## Y8ON7 [No. 225]
DFT-r2SCAN results
surface energy for the energetically favored orientation and termination: 1.14 J m⁻²
work function of the most stable termination of the lowest-energy surface: 1.65 eV

## Sc9Rb2Te12 [No. 162]
DFT-r2SCAN results
surface energy for the energetically favored orientation and termination: 0.24 J m⁻²

## Ru2SrAs2 [No. 139]
DFT-r2SCAN results
surface energy for the energetically favored orientation and termination: 0.47 J m⁻²
work function of the most stable termination of the lowest-energy surface: 3.43 eV

## V5B12 [No. 12]
DFT-r2SCAN results
surface energy for the energetically favored orientation and termination: 1.62 J m⁻²
work function of the most stable termination of the lowest-energy surface: 6.53 eV